Computed values

| crystal | case | method | breaking W–H bond length [Å] | W-H Mayer bond order (breaking bond) | breaking H–S bond length [Å] | H-S Mayer bond order (breaking bond) | d(W–S) of the forming bond [Å] | forming-bond W-S Mayer BO |
|---|---|---|---|---|---|---|---|---|
| transition state of the gas-phase protolysis WH2Cp2 + CH3SH → WH(CH3S)Cp2 + H2 | singlet PES | ωB97X-D3(BJ) | 2.28 | 0.17 | 2.19 | 0.05 | 3.24 | 0.48 |